Si(100)-2×1:Cl, with a single Cl on every dimer atom, PCl3 adsorbed, supercell area of 1.18 nm²
functional: r2SCAN+rVV10
shortest adsorbate–surface P–Cl distance (P of the adsorbate, Cl of the surface): 3.54 Å